Relaxed structures from a DFT study of Si on P's site at the P core of the 90° Shockley partial in InP (F-43m)

They can include metastable forms and reference structures, such as a clean host or a free molecule. Learned potentials proposed many of the starting structures, and made any amorphous part.

The defect in the dipole's cell (In288P287Si, charge -1), relaxed in r2SCAN:
576
Lattice="20.4103 -20.5032 0.021 22.9027 20.5032 -0.0398 0 0 16.707" pbc="T T T"
P 11.417 -10.663 0.023
P 21.136 -7.263 0.003
In 8.95 -6.364 0.016
In 30.709 -6.422 0.008
P 30.771 -3.856 0.022
P 37.706 -3.93 0.004
P 8.851 -3.81 0.014
P 23.676 -3.837 0.005
In 3.964 -2.976 0.006
In 26.083 -2.957 -0.005
In 1.105 0.429 0.003
In 8.184 0.407 0.034
P 36.876 2.939 -0.004
P 22.076 2.989 -0.013
In 17.378 3.898 -0.007
In 24.493 3.865 -0.016
P 17.442 6.441 0.003
P 24.6 6.422 -0.008
P 31.882 6.371 0.042
In 19.832 7.282 -0.007
In 27.02 7.27 -0.001
In 34.306 7.256 -0.006
P 12.652 9.774 -0.008
P 19.84 9.833 0.001
P 27.052 9.832 -0.006
In 15.039 10.626 0.032
In 22.234 10.695 -0.011
In 29.471 10.689 0.008
P 22.182 13.252 -0.016
P 29.439 13.251 -0.015
In 17.386 14.025 -0.004
In 24.585 14.108 -0.022
In 19.645 17.494 -0.027
P 3.53 -0.439 0.067
In 31.865 3.791 0.117
P 15.003 13.172 0.086
In 14.547 0.589 0.194
In 33.177 -3.097 0.286
P 33.932 -0.618 0.904
In 12.057 0.593 1.461
P 36.005 -0.63 1.745
P 12.751 -3.719 1.927
In 12.672 -6.296 2.029
P 30.047 -0.492 2.005
In 25.393 0.448 1.987
In 40.844 0.449 2.041
P 11.425 3.034 2.013
In 6.756 3.899 2.031
In 13.789 3.934 2.047
In 9.066 7.285 2.027
P 22.839 20.059 2.048
P 17.622 -17.505 2.091
In 20.033 -16.646 2.095
P 19.913 -14.093 2.093
P 27.083 -14.058 2.065
In 15.028 -13.266 2.099
In 22.32 -13.238 2.09
P 15.035 -10.686 2.094
P 22.288 -10.682 2.087
P 29.448 -10.678 2.074
In 31.86 -9.897 2.085
In 10.214 -9.759 2.117
In 17.463 -9.824 2.095
In 24.689 -9.817 2.086
P 31.842 -7.361 2.088
P 17.516 -7.258 2.099
P 24.723 -7.263 2.085
P 10.23 -7.174 2.103
In 19.943 -6.405 2.092
In 27.126 -6.417 2.078
P 27.223 -3.858 2.077
P 5.224 -3.812 2.106
P 20.088 -3.844 2.099
In 36.512 -3.145 2.099
In 22.512 -2.966 2.084
In 29.625 -3.039 2.098
In 7.647 -2.912 2.14
In 15.279 -2.93 2.056
P 15.909 -0.445 2.115
P 22.948 -0.426 2.058
In 4.782 0.434 2.131
In 18.282 0.423 2.104
P 4.391 2.979 2.07
P 18.51 2.98 2.08
P 25.71 2.998 2.063
In 35.538 3.72 2.082
In 28.163 3.833 2.073
In 20.902 3.853 2.08
P 35.506 6.319 2.07
P 21.006 6.411 2.083
P 28.241 6.402 2.084
P 13.844 6.466 2.084
In 30.675 7.246 2.135
In 16.246 7.26 2.093
In 23.405 7.282 2.082
P 16.246 9.805 2.115
P 23.436 9.842 2.08
P 30.705 9.827 2.097
In 18.634 10.661 2.093
In 25.845 10.703 2.08
P 18.585 13.213 2.093
P 25.811 13.264 2.07
In 20.969 14.086 2.076
In 28.227 14.131 2.076
P 20.844 16.642 2.061
In 23.227 17.514 2.051
In 34.222 -6.54 2.22
P 7.236 -0.374 2.252
P 33.03 2.886 2.253
P 34.165 -4.001 2.413
In 32.351 0.411 2.653
P 12.321 -0.421 3.853
In 28.83 0.431 4.036
In 37.075 0.423 3.993
In 11.645 -2.884 4.087
P 26.444 -0.436 4.129
P 39.56 -0.437 4.058
P 14.928 2.964 4.118
P 7.875 3.106 4.141
In 39.284 3.838 4.131
In 10.267 3.939 4.11
P 10.256 6.48 4.118
P 24.443 16.651 4.141
In 19.636 17.526 4.133
P 21.227 -17.516 4.181
In 23.628 -16.657 4.183
P 16.275 -14.104 4.18
P 23.508 -14.104 4.179
In 18.696 -13.247 4.179
In 25.904 -13.247 4.172
P 11.419 -10.678 4.195
P 18.677 -10.687 4.177
P 25.856 -10.696 4.173
In 28.254 -9.867 4.168
In 13.833 -9.767 4.172
In 21.093 -9.83 4.176
P 21.141 -7.271 4.174
P 28.248 -7.326 4.173
P 13.858 -7.183 4.151
In 30.664 -6.594 4.187
In 16.31 -6.366 4.182
In 23.548 -6.401 4.171
In 9.03 -6.233 4.194
P 30.639 -4.07 4.165
P 37.704 -3.905 4.202
P 16.424 -3.803 4.189
P 23.681 -3.844 4.166
P 9.066 -3.628 4.199
In 3.941 -2.986 4.184
In 18.889 -2.965 4.177
In 26.089 -2.985 4.161
P 3.537 -0.444 4.174
P 19.363 -0.434 4.234
In 1.133 0.436 4.151
In 14.72 0.394 4.192
In 21.794 0.438 4.175
P 22.088 2.99 4.164
P 29.354 2.955 4.184
P 36.845 2.969 4.151
In 17.315 3.827 4.161
In 24.505 3.861 4.153
P 17.411 6.385 4.178
P 24.615 6.425 4.164
P 31.877 6.353 4.245
In 19.804 7.247 4.171
In 34.307 7.237 4.165
In 12.655 7.287 4.167
In 27.032 7.291 4.165
P 12.641 9.825 4.173
P 19.83 9.803 4.175
P 27.078 9.86 4.165
In 15.049 10.613 4.21
In 22.222 10.677 4.17
In 29.501 10.739 4.176
P 22.176 13.235 4.162
P 29.508 13.32 4.159
In 17.39 14.041 4.187
In 24.576 14.096 4.157
In 31.848 3.771 4.337
P 15.024 13.152 4.263
In 8.36 0.588 4.381
In 32.925 -3.13 4.496
P 32.25 -0.635 5.131
In 10.846 0.586 5.65
P 30.169 -0.628 5.948
P 36.116 -0.505 6.14
In 40.815 0.433 6.147
In 29.585 -3.128 6.235
In 25.361 0.463 6.246
P 11.432 3.034 6.173
In 13.824 3.849 6.22
In 20.892 3.84 6.25
In 28.127 3.868 6.241
P 13.838 6.403 6.233
In 9.068 7.279 6.22
P 25.802 13.247 6.244
In 20.97 14.093 6.247
In 28.216 14.109 6.241
P 20.842 16.653 6.22
In 23.226 17.525 6.225
P 22.848 20.075 6.193
P 17.598 -17.517 6.263
In 20.016 -16.66 6.267
P 19.902 -14.102 6.27
P 27.082 -14.064 6.274
In 15.069 -13.224 6.269
In 22.312 -13.249 6.268
P 15.051 -10.657 6.256
P 22.279 -10.691 6.267
P 29.45 -10.679 6.261
In 31.855 -9.876 6.288
In 10.216 -9.764 6.282
In 17.479 -9.815 6.263
In 24.68 -9.826 6.26
P 17.528 -7.256 6.256
P 24.709 -7.273 6.263
P 31.841 -7.337 6.303
P 10.23 -7.177 6.279
In 19.953 -6.404 6.26
In 27.114 -6.446 6.269
In 12.671 -6.299 6.264
P 27.187 -3.892 6.258
P 5.202 -3.842 6.263
P 20.094 -3.849 6.251
P 12.74 -3.716 6.27
In 36.502 -3.055 6.274
In 22.517 -2.975 6.252
In 7.614 -2.919 6.264
In 15.247 -2.914 6.301
P 6.99 -0.432 6.314
P 22.953 -0.437 6.26
In 4.623 0.427 6.298
In 18.124 0.43 6.308
P 4.381 2.985 6.258
P 18.486 2.976 6.255
P 25.69 3.01 6.252
In 35.632 3.84 6.281
In 6.756 3.89 6.257
P 21 6.401 6.259
P 28.23 6.428 6.26
P 35.554 6.403 6.255
In 16.231 7.241 6.268
In 23.403 7.269 6.252
In 30.663 7.271 6.308
P 16.243 9.789 6.294
P 23.433 9.829 6.256
P 30.7 9.845 6.271
In 18.633 10.645 6.263
In 25.842 10.687 6.254
P 18.595 13.196 6.262
In 34.233 -6.531 6.369
P 15.662 -0.379 6.417
P 33.215 2.935 6.436
P 34.188 -3.987 6.494
In 33.834 0.453 6.839
P 10.574 -0.437 8.027
In 37.353 0.399 8.173
In 29.129 0.455 8.187
In 25.896 -13.198 8.347
P 25.875 -10.651 8.35
In 28.281 -9.813 8.349
P 13.894 -7.23 8.328
In 16.335 -6.397 8.35
P 30.771 -3.856 8.347
P 37.713 -3.935 8.336
P 16.483 -3.844 8.345
P 23.675 -3.838 8.339
In 26.083 -2.961 8.336
In 11.27 -2.903 8.26
P 19.368 -0.454 8.345
P 39.744 -0.454 8.28
P 26.643 -0.43 8.255
In 21.773 0.439 8.331
P 36.874 2.935 8.349
P 7.932 2.98 8.322
P 22.075 2.989 8.343
P 29.388 2.998 8.304
P 15.004 3.101 8.334
In 10.293 3.89 8.274
In 17.378 3.898 8.348
In 24.492 3.865 8.342
In 39.286 3.851 8.325
P 10.254 6.435 8.299
P 24.6 6.422 8.348
In 12.659 7.235 8.319
In 19.831 7.282 8.349
In 34.306 7.254 8.348
P 12.653 9.771 8.328
P 27.052 9.832 8.349
In 22.234 10.695 8.344
P 22.182 13.252 8.339
P 29.439 13.251 8.339
In 17.388 14.02 8.345
In 24.585 14.108 8.333
P 24.456 16.664 8.315
In 19.649 17.494 8.316
P 21.216 -17.52 8.357
In 23.614 -16.656 8.362
P 16.277 -14.092 8.362
P 23.511 -14.097 8.357
In 18.699 -13.238 8.36
P 11.416 -10.665 8.376
P 18.674 -10.677 8.357
In 13.843 -9.799 8.353
In 21.09 -9.823 8.355
P 21.135 -7.264 8.354
P 28.305 -7.261 8.359
In 8.95 -6.364 8.37
In 23.547 -6.399 8.354
In 30.709 -6.423 8.391
P 8.851 -3.81 8.368
In 3.964 -2.976 8.36
In 18.929 -2.987 8.351
P 3.53 -0.439 8.419
In 1.105 0.429 8.356
In 8.184 0.406 8.387
P 17.441 6.441 8.358
P 31.883 6.365 8.393
In 27.019 7.271 8.355
P 19.84 9.833 8.357
In 15.04 10.622 8.381
In 29.471 10.688 8.362
P 15.006 13.168 8.439
In 14.548 0.589 8.549
In 31.867 3.783 8.471
In 33.178 -3.108 8.665
P 33.929 -0.624 9.271
In 12.057 0.593 9.814
P 36.007 -0.637 10.099
P 12.753 -3.718 10.281
P 30.045 -0.478 10.339
In 25.4 0.441 10.346
P 17.62 -17.506 10.443
In 20.031 -16.648 10.448
P 19.911 -14.094 10.445
P 27.08 -14.065 10.419
In 22.318 -13.24 10.444
P 15.036 -10.686 10.447
P 22.285 -10.684 10.44
P 29.448 -10.689 10.429
In 31.864 -9.918 10.43
In 17.464 -9.824 10.448
In 24.686 -9.818 10.442
P 31.848 -7.397 10.44
P 24.723 -7.265 10.438
In 19.946 -6.405 10.446
In 27.129 -6.41 10.449
In 12.673 -6.296 10.383
P 27.212 -3.853 10.403
P 20.098 -3.845 10.45
In 36.529 -3.156 10.436
In 22.526 -2.971 10.434
In 15.281 -2.929 10.412
P 22.954 -0.429 10.41
In 40.842 0.447 10.394
P 4.389 2.976 10.424
P 11.425 3.034 10.365
P 18.51 2.981 10.436
P 25.713 2.993 10.416
In 35.535 3.719 10.436
In 28.168 3.827 10.428
In 6.754 3.894 10.384
In 13.788 3.936 10.399
In 20.902 3.853 10.437
P 35.507 6.319 10.423
P 21.005 6.411 10.439
P 28.243 6.398 10.436
P 13.841 6.468 10.433
In 9.064 7.277 10.38
In 16.243 7.262 10.446
In 23.405 7.281 10.438
P 23.435 9.841 10.436
P 30.705 9.825 10.45
In 18.63 10.663 10.446
In 25.845 10.702 10.436
P 18.581 13.215 10.448
P 25.81 13.263 10.425
In 20.965 14.086 10.429
In 28.226 14.13 10.431
P 20.84 16.643 10.41
In 23.225 17.512 10.403
P 22.837 20.058 10.399
In 15.028 -13.266 10.452
In 10.215 -9.76 10.47
P 17.517 -7.258 10.452
P 10.231 -7.174 10.456
P 5.222 -3.813 10.46
In 29.631 -3.035 10.455
In 7.646 -2.913 10.494
P 15.91 -0.444 10.47
In 4.781 0.431 10.484
In 18.284 0.423 10.461
In 30.677 7.243 10.487
P 16.242 9.806 10.469
In 34.214 -6.538 10.571
P 7.235 -0.376 10.605
P 33.032 2.882 10.605
P 34.201 -4.007 10.767
In 32.343 0.406 11.026
P 12.321 -0.42 12.207
In 37.074 0.421 12.347
In 11.645 -2.883 12.441
P 39.56 -0.438 12.412
In 28.847 0.419 12.396
P 21.223 -17.521 12.535
In 23.623 -16.664 12.537
P 16.275 -14.104 12.534
P 23.5 -14.113 12.532
In 25.895 -13.26 12.525
In 18.696 -13.247 12.532
P 11.421 -10.676 12.549
P 18.677 -10.687 12.531
P 25.842 -10.714 12.527
In 28.239 -9.884 12.521
In 13.834 -9.765 12.526
In 21.092 -9.83 12.529
P 28.243 -7.36 12.526
P 21.141 -7.273 12.527
P 13.861 -7.182 12.504
In 30.662 -6.587 12.533
In 16.312 -6.365 12.536
In 23.549 -6.402 12.524
In 9.03 -6.234 12.547
Si 30.621 -4.089 12.499
P 16.432 -3.802 12.543
P 23.691 -3.846 12.519
In 3.938 -2.988 12.538
In 18.901 -2.966 12.531
In 26.11 -2.997 12.513
P 3.535 -0.446 12.528
P 26.456 -0.443 12.482
In 1.13 0.433 12.505
In 14.719 0.397 12.546
In 21.801 0.433 12.529
P 14.925 2.968 12.472
P 22.092 2.987 12.518
P 29.36 2.951 12.538
P 36.845 2.97 12.504
P 7.874 3.102 12.495
In 17.313 3.829 12.515
In 39.283 3.837 12.485
In 10.266 3.936 12.464
In 24.511 3.855 12.508
P 17.407 6.388 12.533
P 24.617 6.42 12.518
P 10.255 6.476 12.472
In 19.801 7.249 12.525
In 34.309 7.239 12.518
In 12.654 7.283 12.522
In 27.035 7.284 12.52
P 12.639 9.817 12.527
P 19.825 9.806 12.53
P 27.079 9.855 12.518
In 22.219 10.678 12.524
In 29.501 10.737 12.529
P 22.172 13.236 12.517
P 29.508 13.318 12.512
In 17.382 14.045 12.542
In 24.573 14.095 12.511
P 24.438 16.65 12.496
In 19.638 17.525 12.488
P 37.709 -3.902 12.556
P 9.066 -3.628 12.552
P 19.368 -0.435 12.587
P 31.88 6.355 12.597
In 15.043 10.617 12.565
P 15.018 13.154 12.618
In 8.359 0.586 12.735
In 31.852 3.772 12.689
In 32.9 -3.169 12.859
P 32.254 -0.627 13.504
In 10.845 0.586 14.004
P 30.173 -0.623 14.321
P 36.117 -0.498 14.496
In 40.814 0.432 14.501
P 11.431 3.034 14.528
P 22.847 20.074 14.548
P 17.596 -17.517 14.616
In 20.015 -16.661 14.621
P 19.9 -14.104 14.624
P 27.08 -14.07 14.627
In 22.31 -13.25 14.622
In 15.073 -13.219 14.622
P 15.054 -10.652 14.61
P 22.276 -10.692 14.621
P 29.448 -10.688 14.612
In 31.857 -9.889 14.649
In 10.217 -9.763 14.635
In 17.481 -9.813 14.617
In 24.677 -9.826 14.611
P 17.531 -7.254 14.609
P 24.709 -7.275 14.616
P 10.231 -7.177 14.632
In 19.956 -6.404 14.614
In 27.116 -6.436 14.604
In 12.672 -6.298 14.617
P 27.171 -3.884 14.638
P 5.201 -3.843 14.616
P 20.106 -3.849 14.607
P 12.741 -3.715 14.622
In 29.591 -3.151 14.571
In 22.533 -2.98 14.608
In 36.517 -3.047 14.634
In 7.612 -2.919 14.618
P 22.962 -0.44 14.615
In 25.373 0.454 14.598
P 4.379 2.982 14.611
P 18.487 2.976 14.607
P 25.696 3.004 14.607
In 20.893 3.839 14.601
In 6.755 3.885 14.611
In 13.822 3.852 14.575
In 28.135 3.858 14.598
In 35.638 3.85 14.635
P 13.835 6.406 14.592
P 21 6.4 14.61
P 28.233 6.42 14.616
P 35.558 6.412 14.609
In 16.227 7.244 14.623
In 9.066 7.274 14.574
In 23.403 7.267 14.604
P 16.238 9.792 14.649
P 23.432 9.828 14.608
P 30.701 9.845 14.624
In 18.629 10.648 14.618
In 25.842 10.685 14.606
P 18.589 13.2 14.618
P 25.801 13.245 14.597
In 20.966 14.094 14.602
In 28.215 14.108 14.594
P 20.837 16.654 14.58
In 23.222 17.524 14.581
P 31.843 -7.365 14.653
In 34.22 -6.524 14.722
In 15.249 -2.913 14.653
P 6.99 -0.433 14.669
In 4.621 0.425 14.651
In 18.125 0.43 14.66
In 30.664 7.27 14.66
P 15.663 -0.378 14.769
P 33.221 2.959 14.793
P 34.216 -3.981 14.851
In 33.831 0.473 15.18
P 10.573 -0.437 16.381
In 29.144 0.442 16.533
In 37.356 0.404 16.524
In 11.27 -2.903 16.613
P 39.745 -0.453 16.636
P 26.65 -0.429 16.618
In 10.293 3.891 16.629
P 21.216 -17.52 16.711
In 23.614 -16.656 16.715
P 16.279 -14.09 16.716
P 23.511 -14.097 16.71
In 18.7 -13.237 16.715
In 25.896 -13.198 16.699
P 18.674 -10.676 16.712
P 25.875 -10.65 16.701
In 13.843 -9.798 16.706
In 21.091 -9.822 16.709
In 28.281 -9.811 16.694
P 28.305 -7.259 16.701
P 13.894 -7.229 16.681
In 16.335 -6.396 16.703
In 23.548 -6.398 16.704
P 16.484 -3.843 16.697
In 18.93 -2.987 16.701
P 19.368 -0.454 16.697
In 21.774 0.439 16.68
P 7.932 2.98 16.676
P 29.391 2.99 16.672
P 15.004 3.101 16.688
In 39.289 3.853 16.68
P 10.254 6.436 16.655
In 12.658 7.238 16.683
P 24.456 16.664 16.669
